Calculations on the etch step (*N)2(*NH)Si(OH) + HF(g) + NH3(g) → (*N)(*NH)SiF(OH) + *NH + NH3(g) (HF breaking the Si-N back bond (to *N), with NH3 as the proton's relay) on β-Si3N4(0001) with OH and NH coverages of 6.0 and 6.0 nm⁻² (1.50 nm² surface cell) with HSE06-D3(BJ)//r2SCAN+rVV10 (remark: not checked against measurements; a proton is already shared or passed in the adsorbed state; the surface is metastable, as it has a lower form) yield a simultaneous adsorption energy of both reactant molecules (below zero when bound) of -1.43 eV.

Calculations on the etch step (*O)3Si(CH3) + HF(g) + H2O(g) → (*O)3SiF + CH4(g) + H2O(g) (HF replacing CH3, with H2O as the proton's relay) on α-cristobalite SiO2(101) with 4.9 Si-CH3 per nm² (1.63 nm² cell) with HSE06-D3(BJ)//r2SCAN+rVV10 (remark: not checked against measurements) yield a simultaneous adsorption energy of both reactant molecules (below zero when bound) of -0.85 eV, a reaction energy from separated reactants to separated products of -1.50 eV, a reaction energy ΔEr (free reactants to adsorbed products, desorption excluded) of -1.90 eV and a total desorption energy of the two gaseous products of 0.40 eV.